DFT results

Q: What does RPBE give for an ordinary Al–O bond near the interface between the Al$_{2}$O$_{3}$ film and the Ge(001) surface (0.9 Å into the amorphous Al2O3 from interface 1, the upper (001) face of Ge against Al2O3, total charge 0, reaction: Al-O + H2O → Al-OH + H-O) (remark: one path at one site in one model; an end point may not be fully relaxed; the end is hardly a minimum; not checked against measurements)?
A: The FS energy referenced to the separated reactants, neutral site and gas-phase H$_{2}$O is 1.04 eV.